Calculated properties

| formula | symmetry | case | method | remark | result |
|---|---|---|---|---|---|
| amorphous SiO2 with one OH group per six Si atoms (Si36O75H6 model) | - | reaction Si-O + H2 → Si-H + H-O of one molecule with one Si-O bond, once the molecule has reacted with one 1.64 Å bond between the attacked Si (bonded to 4 O) and the leaving O (bonded to 2 Si, bond angle 120°), selected for its low transition state | r2SCAN+rVV10 | the glass is a bond-switching model | d(Si–O) between the attacked and leaving atoms 2.81 Å; separation between the Si under attack and the incoming molecule's attacking H 1.45 Å; r(attacking H···transferred H) 2.75 Å; distance of the transferred hydrogen atom from the leaving oxygen atom 0.97 Å |
| gaseous MeCN⁺ | - | doublet, cation of: acetonitrile | ωB97X-D3(BJ) | - | zero-point vibrational energy 1.105 eV; min. harmonic vib. freq. 289 cm-1; highest harmonic frequency 3080 cm-1 |
| gaseous C2H5Cl⁺ | - | doublet, cation of: chloroethane | ωB97X-D3(BJ) | - | net charge on the CH3 group from Hirshfeld population analysis 0.28 e; net charge on the CH2 group from Hirshfeld population analysis 0.26 e; stockholder (Hirshfeld) charge on Cl 0.46 e; sum of Hirshfeld atomic spin populations over the CH3 group 0.21; sum of Hirshfeld atomic spin populations over the CH2 group 0.13; net Hirshfeld spin population at the Cl site 0.66 |
| elemental ruthenium | P6_3/mmc | tensile loading in the [10-10] direction, uniaxial stress state | DFT-PBEsol | not checked against measurements | engineering tensile strain at peak stress 16.2 % |
| t-phase HfO2 (P42/nmc) with 6.25% Sc (cation-site basis) and 1.56% compensating O vacancies (O-site basis) | - | polar-phase (001) in-plane lattice, ε∥ = -3%, this phase in its lowest-energy epitaxial orientation, single quasirandom Hf30Sc2O63 supercell | DFT-r2SCAN | the same calculation in r2SCAN+rVV10 missed its lab check; the tetragonal cell is distorted, and is tetragonal only on average | average clamped static dielectric constant 30.4; out-of-plane static dielectric constant at fixed strain, with the fourfold axis along the film normal 18.5; minimum principal static dielectric constant (clamped, constant strain) 18.5; intermediate principal clamped static permittivity ε^S 32.5; highest principal component of the static clamped-strain permittivity 40.2 |
| bare Mo(110) versus amorphous SiO2 with 4.1 OH per nm² | - | initial uptake of bis(tert-butylimido)bis(dimethylamido)molybdenum after the inhibitor butylphosphonic acid (100 Pa; a full layer wherever it stays), precursor at 10 Pa | transition-state theory on rev-vdW-DF2//r2SCAN+rVV10 (no better than guessing on published processes) | this method missed its lab check on sticking probabilities; first steps on ideal surfaces, not a film's selectivity; one patch of a glass that a learned potential made; the slab has a lower form; this approach missed its lab check on selectivity; uptake on Mo(110) is rough; uptake on SiO2 is rough | log10 of the uptake rate ratio of Mo(110) to SiO2 at 150 °C -55.0; log10 of the uptake rate ratio of Mo(110) to SiO2 at 250 °C -44.5 |
| the reaction Hhfac* → hfac* + H* on Ir(211) | - | Hhfac: hexafluoroacetylacetone (enol), hfac: hexafluoroacetylacetonate | harmonic transition-state theory on rev-vdW-DF2 | this method missed its lab check on barriers | decadic logarithm of the forward rate coefficient in s⁻¹ at 200 °C 6.5; decadic logarithm of the forward rate coefficient in s⁻¹ at 300 °C 7.6; decadic logarithm of the forward rate coefficient in s⁻¹ at 400 °C 8.4; log₁₀(k_−1/s⁻¹), reverse step, per site with θ = 1 for each reacting adsorbate, T = 300 °C 2.5; log10 of the reactive sticking coefficient at 300 °C 0.0 |
| wurtzite Ga0.75Sc0.25N with Y on 4.17% of the cation sites | - | stress-free, one quasi-random Ga34Sc12Y2N48 cell, single domain | DFT-PBEsol | not checked against measurements | e33 1.69 C/m²; e31 -0.53 C/m²; e15 -0.28 C/m²; e31,f -1.38 C/m² |